First-principles data

| compound | symmetry | theory | remark | electrons' distance to the next band at their edge [eV] | electrons' least distance to the next band, among the states near their edge [eV] | hole mass in the heaviest direction [mₑ] |
|---|---|---|---|---|---|---|
| NaBi(BO₃)₂ | R-3 | DFT (r2SCAN) | or more | 5.00 | 5.00 | 50 |